{"formula": "film of CdSe (11-20) [P6₃mc] on HfZrO₄ (001) [P2₁] [ferroelectric hafnia (100)]", "xc": "r2SCAN+rVV10", "work of separation [J/m²]": 0.64, "shortest distance across [Å]": 2.28, "interface dipole [eV]": -0.41}
{"formula": "MoTe₂ (0001) [P6₃/mmc] on an OsP₂ (010) [Pnnm] substrate", "xc": "r2SCAN+rVV10 with HSE06 band edges", "valence offset (film less substrate) [eV]": 0.67, "conduction offset (film less substrate) [eV]": 0.50}
{"formula": "TiCr₂/AlP (001) Schottky contact", "xc": "r2SCAN with HSE06 band edges", "remark": "this method failed its lab check", "electron barrier [eV]": 0.63, "hole barrier [eV]": 1.62}
{"formula": "amorphous SiO₂/largely crystalline HfO₂ with a mixed oxide layer of 50% Mo and 50% Ti", "xc": "DFT-r2SCAN", "remark": "a learned potential made the glass", "threshold shift [V]": -0.268, "added thickness [Å]": 3.440, "energy per cation from its crystalline oxide [eV]": -0.005}